Computed values

Calculations on Ir2RhCu in Pmm2 (on the lattice of Ir2RhPt) with DFT-r2SCAN yield a λ_e-ph of 0.401 and an electron mean free path (EMFP) at 300 K of 4.802 nm.

With Stillinger-Weber (force field), we obtain for ordered HgS0.8Te0.2 in I-4 a G_H of 21.58 GPa, a Young's modulus (Voigt–Reuss–Hill average) of 58.03 GPa, an elastic stiffness constant C11 of 87.41 GPa, an elastic stiffness constant C12 of 47.77 GPa, an elastic stiffness constant C13 of 51.51 GPa and an elastic stiffness constant C33 of 83.82 GPa.

With DFT-PBEsol, we obtain for Y2IrSi in Amm2 a density of electronic states g(E) within roughly 0.2 eV on either side of the Fermi level of 0.682 states/eV per atom, an avg. Fermi velocity v_F of 3.115 10⁵ m/s, a G_H of 33.24 GPa, a Young's modulus (Voigt–Reuss–Hill average) of 89.93 GPa, a direction-averaged ω_p of 2.987 eV and a ⟨ρλ⟩ (orientational average) of 21.72 10⁻¹⁶ Ω m².

Calculations on CoGe in P6/mmm with r²SCAN-L yield an average volume per atom of 13.7 Å³/atom.

With DFT-r2SCAN, we obtain for AuAlSe2 in I-42d an electron band mass of 0.09 m₀.

With DFT-HSE06, we obtain for SiC in P-6m2 (+0.5% strain applied along the [11-20] axis) a theoretical bandgap of 2.59 eV. Experiment gives unstrained SiC (α (hexagonal), P63mc) a band gap of 2.9 eV.

Calculations on La2CuSi in Amm2 with N12 yield a density of electronic states g(E) within roughly 0.2 eV on either side of the Fermi level of 1.093 states/eV per atom and an avg. Fermi velocity v_F of 2.019 10⁵ m/s.

Calculations on HfPt2SSe5 in P3m1 with rVV10 yield a bulk modulus B_0 of 44 GPa.

Calculations on SrScAl2 in Amm2 with DFT-HSE06 yield a density of electronic states g(E) within roughly 0.2 eV on either side of the Fermi level of 0.340 states/eV per atom, an avg. Fermi velocity v_F of 4.641 10⁵ m/s, a G_H of 32.35 GPa, a Young's modulus (Voigt–Reuss–Hill average) of 77.33 GPa, a Voigt-Reuss-Hill Poisson ratio ν_VRH of 0.195 and an aggregate compressional wave velocity V_P of 5.301 km s⁻¹.

With r²SCAN+rVV10, we obtain for LiAgTeBr6 in R3 a mixing energy relative to Ag2TeBr6 and Li2TeBr6 in the R-3 structure of 3.446 meV atom⁻¹.

Calculations on Nb2CrZn in P4/mmm with DFT-PBEsol yield an average volume per atom of 15.0 Å³/atom.

Calculations on Ba2CaRuO6 in I4/m with DFT-HSE06 (remark: not the ground state) yield a largest atomic spin magnetic moment of 1.163 μ_B.

Calculations on HfNiGe2 in P4/nmm with DFT-PBEsol yield a ΔH_f of -0.59 eV/atom.

Calculations on BeZn3SeTe3 in R3m with PET-MAD-S 1.6+D3(BJ) (machine-learned potential) yield an elastic stiffness constant C44 of 26.29 GPa, a Voigt-Reuss-Hill Poisson ratio ν_VRH of 0.282, an aggregate compressional wave velocity V_P of 4.043 km s⁻¹, a transverse wave speed c_T in a polycrystalline solid of 2.229 km s⁻¹ and a Debye temperature derived from elastic moduli of 252.1 K.

Calculations on RhCu in Amm2 with DFT-PBEsol (remark: without LO-TO splitting) yield a top zone-centre optical mode of 249 cm-1.

With optB88-vdW, we obtain for Ca2OS in R-3m an average volume per atom of 18.1 Å³/atom.

With LDA+U, we obtain for Pb3InO in Pm-3m an average volume per atom of 24.0 Å³/atom.

With WC, we obtain for ordered Ga0.8Al0.2Sb in Imm2 a theoretical bandgap of 0.27 eV. Experiment gives Ga0.8Al0.2Sb (alloy, F-43m) a band gap of 0.94 eV (300 K, cast ingot, p-type 8.6e17 to 2.8e18 cm-3, optical).

With DFT-PBEsol, we obtain for V2Ru in P4/mmm a bulk modulus B_0 of 254 GPa.

With DFT (LDA), we obtain for Ti3Ni2Zn3 in P-62m (remark: doubtful: it includes the strain energy of another functional's geometry) a ΔH_f of -0.32 eV/atom.

With DFT-HSE06, we obtain for Hf2AlSi2 in Immm ((010)-plane biaxial strain: +1.6%) a density of electronic states g(E) within roughly 0.2 eV on either side of the Fermi level of 0.348 states/eV per atom, a strain energy per atom of 7.189 meV atom⁻¹ and an average in-plane normal stress (+ tensile, − compressive) of 4.087 GPa.

Calculations on HfNi4Al3 in P4/mmm with MS-B86bl yield a ΔH_f of -0.63 eV/atom.

Calculations on Rb2TeO2F4 in I4/m (-2.4% strain applied along the [001] axis) with DFT (LDA) yield a strain energy per atom of 1.994 meV atom⁻¹ and a stress along the uniaxial loading direction (positive for tension) of -0.490 GPa.

Calculations on InAl2NP2 in I-4m2 (ε = -4.5% along [001], all other strain components zero) with DFT-PBEsol yield a strain energy per atom of 12.49 meV atom⁻¹ and a stress along the uniaxial loading direction (positive for tension) of -4.981 GPa.

Calculations on Zn2FeH6 in Fm-3m with DFT-PBEsol yield an electron band mass of 0.73 m₀.

With DFT-PBEsol, we obtain for AgInSn in P63mc a bulk modulus B_0 of 61 GPa.

Calculations on V6C3N2 in C2/m with DFT-r2SCAN yield a density of electronic states g(E) within roughly 0.4 eV on either side of the Fermi level of 0.585 states/eV per atom.

With PET-OMat-S (machine-learned potential), we obtain for InB3Sb4 in Cm a frequency of the lowest Γ-point optical mode (negative values denote imaginary frequencies) of 35.04 cm-1.

Calculations on Mg2PbSiPAs3 in P1 with DFT-PBEsol yield an average volume per atom of 25.3 Å³/atom.

Calculations on GaAl3As3Sb in P3m1 (+1.2% biaxial strain in the (0001) plane) with PET-MAD-S 1.6 (machine-learned potential) yield a frequency of the lowest Γ-point optical mode (negative values denote imaginary frequencies) of 47.96 cm-1.

With DFT-PBEsol, we obtain for Sc4PSe3 in Pm-3m an average volume per atom of 19.2 Å³/atom.

Calculations on IrRhAl4 in C2/m with MACE-MPA-0 (machine-learned potential) (remark: without LO-TO splitting) yield a top zone-centre optical mode of 418 cm-1.